Simulation summary

When a (010)-oriented surface of imiterite (Ag2HgS2) [P21/c] (d_slab = 3.9 Å) is calculated with HSE12s (remark: doubtful: it includes the strain energy of another functional's geometry), the surface energy is 0.43 J/m2.
We ran r2SCAN meta-GGA on the (10-11) surface of Na4BaAs2 [R-3m] (12.8 Å film) and found that its surface energy is 0.44 J/m2.
When Co5FeNi12(010) surface [Cmmm] (d_slab = 10.5 Å) is calculated with PET-OMat-S (machine-learned potential), the surface energy is 2.32 J/m2.
When PtTi5Zn2(100) surface [I4/mmm] (d_slab = 3.8 Å) is calculated with HSE06 hybrid DFT (remark: doubtful: it includes the strain energy of another functional's geometry), the surface energy is 1.84 J/m2.
When IrMoTi3(001) surface [Cmcm] (d_slab = 4.4 Å) is calculated with r2SCAN meta-GGA, the surface energy is 2.28 J/m2.
When Al2Ir(10-10) surface [P-62m] (d_slab = 12.3 Å) is calculated with HSE06 hybrid DFT (remark: doubtful: it includes the strain energy of another functional's geometry), the surface energy is 2.05 J/m2.
We ran WC on AuCuNi2Sn4(10-10) surface [P-3m1] (d_slab = 10.5 Å) (remark: doubtful: it includes the strain energy of another functional's geometry) and found that its surface energy is 1.06 J/m2.
We ran PET-OMat-S (machine-learned potential) on AlFe(110) surface [Imma] (d_slab = 9.6 Å) and found that its surface energy is 2.12 J/m2.
When MnNbRuTi(110) surface [P4mm] (d_slab = 6.4 Å) is calculated with r²SCAN+rVV10 (remark: doubtful), the surface energy is 2.77 J/m2.
When Mg3Pd2RuSn3(10-10) surface [P-62m] (d_slab = 13.1 Å) is calculated with r2SCAN meta-GGA, the surface energy is 1.10 J/m2.
We ran PET-MAD-S 1.6 (machine-learned potential) on the (100) surface of AlSb [P42/mnm] (7.5 Å film) and found that its surface energy is 0.23 J/m2.
We ran r2SCAN meta-GGA on the (110) surface of YRhSb [F-43m] (11.4 Å film) and found that its surface energy is 1.10 J/m2.
When GeO4Zr(110) surface [I41/amd] (d_slab = 11.9 Å) is calculated with MS0 (remark: doubtful: it includes the strain energy of another functional's geometry), the surface energy is 1.15 J/m2.
When AgScTe2(001) surface [P-421m] (d_slab = 9.1 Å) is calculated with r²SCAN+D3(BJ), the surface energy is 0.48 J/m2.
When Fe5Mn2(100) surface [P-1] (d_slab = 8.7 Å) is calculated with HSE12s (remark: doubtful: it includes the strain energy of another functional's geometry), the surface energy is 1.65 J/m2.
We ran HSEsol on Br5Fr4Rb(100) surface [Immm] (d_slab = 10.2 Å) (remark: doubtful: it includes the strain energy of another functional's geometry) and found that its surface energy is 0.17 J/m2.
We ran SOGGA on Ge2HfNi(100) surface [P4/nmm] (d_slab = 3.8 Å) (remark: doubtful: it includes the strain energy of another functional's geometry) and found that its surface energy is 1.84 J/m2.
When Rh3Sn(10-10) surface [P63/mmc] (d_slab = 14.5 Å) is calculated with MACE-MPA-0 (machine-learned potential), the surface energy is 1.46 J/m2.
When Ga3Sr2(001) surface [Cmcm] (d_slab = 8.6 Å) is calculated with MACE-MPA-0 (machine-learned potential), the surface energy is 0.71 J/m2.
We ran HSE06 hybrid DFT on a (10-10)-oriented surface of kotulskite (PdTe) (d_slab = 3.6 Å) (remark: doubtful: it includes the strain energy of another functional's geometry) and found that its surface energy is 0.26 J/m2.
When Cl3MnTl(010) surface [Pnma] (d_slab = 7.5 Å) is calculated with HSE06 hybrid DFT, the surface energy is 0.13 J/m2.
We ran PBEsol+D3(BJ) on BiO2(001) surface [C2/c] (d_slab = 6.6 Å) (remark: doubtful: it includes the strain energy of another functional's geometry) and found that its surface energy is 1.17 J/m2.
When C2Nb5(001) surface [C2/c] (d_slab = 13.6 Å) is calculated with DFT (PBEsol), the surface energy is 2.66 J/m2.
When AgAu3(0001) surface [P63/mmc] (d_slab = 9.6 Å) is calculated with MS0, the surface energy is 0.84 J/m2.